[MS-B86bl] Pb₂CdSe₂Te (010) in Immm, orthorhombic, 6.1 Å film: calculated smallest valence-to-conduction band gap at the same k-point = 0.733 eV
[DFT-r2SCAN] In₄AlGa₅As₈Bi₂ in C2, monoclinic: average distance from Al to its 4 nearest neighbors = 2.595 Å, average distance from Ga to its 4 nearest neighbors = 2.560 Å
[DFT-PBEsol] Sc₃PtZn₃Si₂ (101̄0) in P6̄2m, hexagonal, 16.9 Å film: density of states within about 0.2 eV of the Fermi energy = 0.408 states/eV per atom
[DFT-HSE06] La2Pt2In in P4/mbm (remark: doubtful: it includes the strain energy of another functional's geometry): ΔEf = -1.18 eV atom⁻¹
[HISS] B₂PAs (110) in I4̄2d, tetragonal, 8.2 Å film: calculated smallest valence-to-conduction band gap at the same k-point = 2.003 eV
[SevenNet-l3i5+D3(BJ) (machine-learned potential)] Ba₂SrSi₃O₉ in R3̄m, rhombohedral: elastic constant C44 = 65.61 GPa, Γ-point frequency of the computational cell's topmost phonon branch = 811.0 cm⁻¹, mixing enthalpy with respect to R3̄m BaSiO₃ and R3̄m SrSiO₃ = 13.87 meV atom⁻¹, ν_VRH = 0.240, polycrystalline longitudinal sound velocity = 6.629 km/s, transverse elastic wave velocity in the polycrystal = 3.878 km/s
[DFT (LDA)] 6R-tantalum(IV) selenide, Ta-site La (LaTa) (site 1 of 2), 1 in 8 (remark: doubtful: the cells may differ in a second way, such as a distortion that only some of them made, so their differences needn't come from the stated change): density of states within about 0.4 eV of the Fermi energy = 0.489 states/eV per atom
[DFT-HSE06] osbornite (titanium(III) nitride), Ti-site Si (SiTi), 1 in 27: density of states within about 0.4 eV of the Fermi energy = 0.306 states/eV per atom